Task: estimate the r2SCAN+U result for Li2ScPuO6 in No. 146.
Answer: Vzz at the Sc nucleus -0.193 ×10²¹ V/m², ηQ(Sc) 0.00, modulus of the scandium nuclear quadrupole coupling e²Qq/h 1.03 MHz and highest nuclear quadrupole resonance frequency of scandium 0.220 MHz

Q: What does r²SCAN give for CaYIn6 in P4/mmm?
A: The imaginary dielectric function ε2 (interband only) at 0.5 eV is 44, the imaginary dielectric function ε2 (interband only) at 0.75 eV is 61, the imaginary dielectric function ε2 (interband only) at 1 eV is 51, the imaginary dielectric function ε2 (interband only) at 1.25 eV is 48, the imaginary dielectric function ε2 (interband only) at 1.5 eV is 43 and the imaginary dielectric function ε2 (interband only) at 2 eV is 21.

Q: What does r2SCAN shifted to the HSE06 gap + SOC give for HgI3 in No. 5?
A: The index of refraction at 589 nm for light polarized 6° from the c-axis is 2.40, the refractive index at 589 nm for light polarized along b is 2.58 and the RI at 589 nm (almost normal to the bc plane) is 3.87.

Task: estimate the r²SCAN result for Mg6CuAg in No. 139.
Answer: C11 106 GPa, C12 11.5 GPa, C13 44.2 GPa, C33 47.7 GPa, C44 50.2 GPa and C66 18.1 GPa

Task: estimate the r²SCAN result for Ba3Ge2Si2 in No. 12.
Answer: 400–700 nm absorption cross section per volume of a sphere in water in the small-particle limit 17 μm²/μm³ and 700–1350 nm absorption cross section per volume of a sphere in water in the small-particle limit 9.2 μm²/μm³

Task: estimate the r2SCAN+rVV10 result for C4H14Cl4HgN2 in No. 14.
Answer: me* at 13° from c 0.77 mₑ, electron effective mass along [010] 0.96 mₑ and conduction-band effective mass 13° off the bc-plane normal 1.9 mₑ

Task: estimate the HSE06 result for C30H22N2 in No. 2.
Answer: theoretical electronic band gap 2.84 eV

Q: What does r2SCAN+rVV10 give for HgGa2Br6 in No. 15?
A: The mercury 5d occupation number per atom is 10, the occupied Hg 5d band center relative to the valence band maximum is -5.58 eV, the gallium 4s occupation number per atom is 0.9, the occupied Ga 4s band center relative to the valence band maximum is -8.30 eV, the gallium 4p occupation number per atom is 1.4 and the bromine 4p occupation number per atom is 5.3.